A (10-10) film of YbAuSb (about 8 Å thick) was studied in DFT-PBEsol, where its lattice constant a equals 4.656 Å, its lattice constant b equals 7.405 Å, its mean distance to the nearest neighbour equals 2.829 Å and its height between the outermost atoms equals 6.877 Å. Within DFT-HSE06, the InLa3Mg2(110) surface in No. 123 (film 11.0 angstroms in thickness) is found to have a computed band gap of 0.00 eV. A neutral N vacancy (V_N) (site 2 of 6) in ordered Ga3.5Al0.5N3P in No. 8 (32-atom supercell, referenced to the pure elements) was studied in DFT-r2SCAN, where its formation energy equals 4.37 eV. CdCu2GeSTe3 in No. 8 was studied in SCAN (remark: doubtful: the gap is so narrow that the bands may be crossed or inverted), where its computed band gap equals 0.14 eV. the Cu5Pt4(100) surface in No. 139 (film 7.9 angstroms in thickness) was studied in DFT-HSE06 (remark: doubtful: it includes the strain energy of another functional's geometry), where its surface energy equals 1.78 J/m2. Within N12-SX, the (11-20) surface of RaCd2P2 in P-3m1 (6.6 Å film) is found to have an electron affinity of 2.77 eV. Within SCAN+rVV10, Sn at the Al position (Sn_Al) in AlMg3Zn8 in No. 160 (substituted fraction x = 1/4) (remark: doubtful) is found to have a density of states within about 0.4 eV of the Fermi level of 0.255 states/eV per atom. Within r2SCAN+D3(BJ)-ATM, As at the Sn position (As_Sn) (site 2 of 4) in CGeSi6Sn4 in No. 1 (substituted fraction x = 1/12) (remark: doubtful: it includes the strain energy of another functional's geometry) is found to have a substitution energy of 0.38 eV. Within DFT-r2SCAN, Ni at the Li position (Ni_Li) in Li2Na2O4Ru in No. 12 (substituted fraction x = 1/6) (remark: not the ground state) is found to have a net spin moment of the cell of 7 μB and a largest spin moment on one atom of 1.342 μB. Within DFT-r2SCAN, the BaF4H2O2Te(100) surface in No. 31 (film 8.2 angstroms in thickness) is found to have a surface energy of 0.22 J/m2. Br at the B position (Br_B) in tau-boride Al3B6Co20 (substituted fraction x = 1/6) was studied in DFT (LDA) (remark: doubtful), where its net spin moment of the cell equals 15.74 μB. Within DFT-PBEsol, Pt at the Ag position (Pt_Ag) in AgGaLa6 in No. 12 (substituted fraction x = 1/4) is found to have a density of states within about 0.4 eV of the Fermi level of 1.194 states/eV per atom. AgAs2Cs4Cu in No. 12 was studied in DFT-HSE06, where its density equals 4.829 g/cm³, its mean distance to the nearest neighbour equals 3.071 Å, its lattice constant a equals 8.014 Å, its lattice constant b equals 11.23 Å, its lattice constant c equals 6.520 Å and its β of the conventional cell equals 90.88 °. the γ-O2Te(100) surface in No. 19 (film 4.3 angstroms in thickness) was studied in SG4, where its electron affinity equals 2.41 eV. Pb substituting for Sn in Sr4SnO6 in R-3c (1 in 4) was studied in PBE0, where its computed widest gap near the Fermi level equals 4.919 eV and its computed gap between filled and empty levels equals 4.919 eV. The (010) facet of orthogersdorffite (AsNiS) (film 11.2 angstroms in thickness) was studied in DFT-r2SCAN, where its mean distance to the nearest neighbour equals 2.286 Å, its distance between the film's outermost nuclei equals 9.903 Å and its shortest distance between two atoms equals 2.245 Å. Within DFT-r2SCAN, Mo3PtSeS3Te4 in R3m is found to have a formation energy of -0.51 eV/atom. As2In2ORb2 in No. 12 was studied in DFT-r2SCAN, where its shear modulus (Hill average) equals 18.64 GPa, its Young's modulus (Hill average) equals 46.15 GPa, its Poisson's ratio (Hill average) equals 0.238, its longitudinal speed of sound in a polycrystal equals 3.348 km/s, its transverse speed of sound in a polycrystal equals 1.964 km/s and its elastic Debye temperature equals 214.0 K. Within r2SCAN+D3(BJ), TiBiAl2O6 in R3 is found to have a spin polarisation near the Fermi level of 99.92 % and a largest spin moment on one atom of 0.789 μB. Within HSE12s, the Mo4RhV5(101) surface in No. 123 (film 11.9 angstroms in thickness) is found to have a density of states within about 0.2 eV of the Fermi level of 0.676 states/eV per atom. Within PET-OMAD-S (machine-learned potential), ordered BaSe0.4S0.4Te0.2 in No. 8 is found to have a bulk modulus of 38 GPa. GeIn5S3Se in No. 8 was studied in PET-OMat-S (machine-learned potential), where its bulk modulus equals 39 GPa. Within DFT-PBEsol, As4La5S in No. 139 (remark: without LO-TO splitting) is found to have a highest zone-center phonon frequency of 223 cm-1. ZrTiTeSe2S in P2/m was studied in rev-vdW-DF2, where its volume equals 23.8 Å³/atom.